Compound	Space group	Functional	Average volume per atom [Å³ per atom]
Ga5Al3N8	Cm, No. 8	PBEsol	11